Simulation summary

Within hybrid DFT (HSE06), Sc substituting for B in h-boron nitride is found to have a r_min(Sc–N), charge state q = +1 of 1.94 Å, a distance of the Sc atom from the lattice site, charge +1 of 1.20 Å, a r_min(Sc–N), charge state q = 0 of 1.94 Å, a distance of the Sc atom from the lattice site, charge 0 of 1.02 Å, a r_min(Sc–N), charge state q = -1 of 1.96 Å and a distance of the Sc atom from the lattice site, charge -1 of 1.06 Å.